Simulation summary

C22H16Ag4N14O12 [P-1]
functional: r2SCAN+rVV10 shifted to the HSE06 gap
energy at which direct absorption first reaches 1 per micrometre: 3.83 eV
calculated absorption edge offset above E_g: 0.05 eV
energy at which direct absorption first reaches 10 per micrometre: 4.51 eV
absorption coefficient at 589 nm from direct transitions: 0.00 per μm
ideal solar cell efficiency η (thickness L = 0.5 μm, direct absorption): 0.2 %

Ba3P2O2S6 [P-3m1]
functional: r2SCAN+rVV10 shifted to the HSE06 gap
energy at which direct absorption first reaches 1 per micrometre: 3.70 eV
calculated absorption edge offset above E_g: 0.64 eV
energy at which direct absorption first reaches 10 per micrometre: 4.85 eV
absorption coefficient at 589 nm from direct transitions: 0.00 per μm
ideal solar cell efficiency η (thickness L = 0.5 μm, direct absorption): 0.5 %

C6H2ClLi2N9 [P1]
functional: r2SCAN+rVV10 shifted to the HSE06 gap
energy at which direct absorption first reaches 1 per micrometre: 3.85 eV
calculated absorption edge offset above E_g: 0.02 eV
energy at which direct absorption first reaches 10 per micrometre: 3.92 eV
absorption coefficient at 589 nm from direct transitions: 0.00 per μm
ideal solar cell efficiency η (thickness L = 0.5 μm, direct absorption): 0.2 %

C15H14O7 [P21]
functional: r2SCAN+rVV10 shifted to the HSE06 gap
energy at which direct absorption first reaches 1 per micrometre: 4.45 eV
calculated absorption edge offset above E_g: 0.01 eV
energy at which direct absorption first reaches 10 per micrometre: 4.55 eV
absorption coefficient at 589 nm from direct transitions: 0.00 per μm
ideal solar cell efficiency η (thickness L = 0.5 μm, direct absorption): 0.0 %

Be2BaTl2F8 [R-3m]
functional: r2SCAN+rVV10 shifted to the HSE06 gap
energy at which direct absorption first reaches 1 per micrometre: 6.22 eV
calculated absorption edge offset above E_g: 0.12 eV
energy at which direct absorption first reaches 10 per micrometre: 6.22 eV
absorption coefficient at 589 nm from direct transitions: 0.00 per μm
ideal solar cell efficiency η (thickness L = 0.5 μm, direct absorption): 0.0 %

InMnKCl4 [P21/m]
functional: r2SCAN+U+rVV10 shifted to the HSE06 gap
energy at which direct absorption first reaches 1 per micrometre: 4.49 eV
calculated absorption edge offset above E_g: 0.10 eV
energy at which direct absorption first reaches 10 per micrometre: 4.62 eV
absorption coefficient at 589 nm from direct transitions: 0.00 per μm
ideal solar cell efficiency η (thickness L = 0.5 μm, direct absorption): 0.0 %

Hf2BaO5 [C2/m]
functional: r2SCAN shifted to the HSE06 gap
energy at which direct absorption first reaches 1 per micrometre: 5.80 eV
calculated absorption edge offset above E_g: 0.69 eV
energy at which direct absorption first reaches 10 per micrometre: 6.49 eV
absorption coefficient at 589 nm from direct transitions: 0.00 per μm
ideal solar cell efficiency η (thickness L = 0.5 μm, direct absorption): 0.0 %

MgRb2HF3 [Immm]
functional: r2SCAN shifted to the HSE06 gap
energy at which direct absorption first reaches 1 per micrometre: 6.75 eV
calculated absorption edge offset above E_g: 0.71 eV
energy at which direct absorption first reaches 10 per micrometre: 7.32 eV
absorption coefficient at 589 nm from direct transitions: 0.00 per μm
ideal solar cell efficiency η (thickness L = 0.5 μm, direct absorption): 0.0 %

LaAuOS [P21]
functional: r2SCAN shifted to the HSE06 gap
energy at which direct absorption first reaches 1 per micrometre: 3.44 eV
calculated absorption edge offset above E_g: 0.21 eV
energy at which direct absorption first reaches 10 per micrometre: 3.66 eV
absorption coefficient at 589 nm from direct transitions: 0.00 per μm
ideal solar cell efficiency η (thickness L = 0.5 μm, direct absorption): 1.4 %

LiSrCeCl6 [P-31c]
functional: r2SCAN+U shifted to the HSE06 gap
energy at which direct absorption first reaches 1 per micrometre: 6.25 eV
calculated absorption edge offset above E_g: 1.42 eV
energy at which direct absorption first reaches 10 per micrometre: 7.80 eV
absorption coefficient at 589 nm from direct transitions: 0.00 per μm
ideal solar cell efficiency η (thickness L = 0.5 μm, direct absorption): 0.0 %

InBiBr6 [C2]
functional: r2SCAN+rVV10 shifted to the HSE06 gap
energy at which direct absorption first reaches 1 per micrometre: 3.81 eV
calculated absorption edge offset above E_g: 0.30 eV
energy at which direct absorption first reaches 10 per micrometre: 3.99 eV
absorption coefficient at 589 nm from direct transitions: 0.00 per μm
ideal solar cell efficiency η (thickness L = 0.5 μm, direct absorption): 0.2 %

Mo2YRbO8 [P-3m1]
functional: r2SCAN shifted to the HSE06 gap
energy at which direct absorption first reaches 1 per micrometre: 5.64 eV
calculated absorption edge offset above E_g: 0.09 eV
energy at which direct absorption first reaches 10 per micrometre: 5.78 eV
absorption coefficient at 589 nm from direct transitions: 0.00 per μm
ideal solar cell efficiency η (thickness L = 0.5 μm, direct absorption): 0.0 %

ice XI (H2O)
functional: r2SCAN+rVV10 shifted to the HSE06 gap
energy at which direct absorption first reaches 1 per micrometre: 7.70 eV
calculated absorption edge offset above E_g: 0.31 eV
energy at which direct absorption first reaches 10 per micrometre: 8.33 eV
absorption coefficient at 589 nm from direct transitions: 0.00 per μm
ideal solar cell efficiency η (thickness L = 0.5 μm, direct absorption): 0.0 %

Al4Sc2Ba6O15 [P2/c]
functional: r2SCAN shifted to the HSE06 gap
energy at which direct absorption first reaches 1 per micrometre: 5.64 eV
calculated absorption edge offset above E_g: 0.27 eV
energy at which direct absorption first reaches 10 per micrometre: 6.27 eV
absorption coefficient at 589 nm from direct transitions: 0.00 per μm
ideal solar cell efficiency η (thickness L = 0.5 μm, direct absorption): 0.0 %

CdCaCl4 [P2/m]
functional: r2SCAN+rVV10 shifted to the HSE06 gap
energy at which direct absorption first reaches 1 per micrometre: 5.36 eV
calculated absorption edge offset above E_g: 0.10 eV
energy at which direct absorption first reaches 10 per micrometre: 6.15 eV
absorption coefficient at 589 nm from direct transitions: 0.00 per μm
ideal solar cell efficiency η (thickness L = 0.5 μm, direct absorption): 0.0 %

V3SnBr8 [R-3m]
functional: r2SCAN+U+rVV10 shifted to the HSE06 gap
energy at which direct absorption first reaches 1 per micrometre: 3.31 eV
calculated absorption edge offset above E_g: 0.10 eV
energy at which direct absorption first reaches 10 per micrometre: 3.97 eV
absorption coefficient at 589 nm from direct transitions: 0.00 per μm
ideal solar cell efficiency η (thickness L = 0.5 μm, direct absorption): 1.9 %